DFT results

Crystal; Space group; Case; Functional; Remark; top zone-centre optical mode [cm^-1]
CsGaSe2-mC16; C2/c; on the lattice of CsAlSe2; r²SCAN; without LO-TO splitting; 292